First-principles data

cleavage of the Ge–O bond of the germanium silicate cluster model GeF3-OSi(OH)3 by OH⁻ in water, associative pathway, 3 additional explicit waters, etchant concentration 1 mol/L by r2SCAN-D4/SMD//B3LYP-D4 (remark: this method missed its lab check) -> ΔG(INT5, adduct) at 25 °C relative to separated reactants -117.5 kJ/mol, Gibbs free energy of TS6 (Ge-O bond cleavage) relative to the separated reactants at 25 °C -112.0 kJ/mol, Gibbs energy ΔG of the post-reactive complex relative to the reactants at infinite separation (25 °C) -131.6 kJ/mol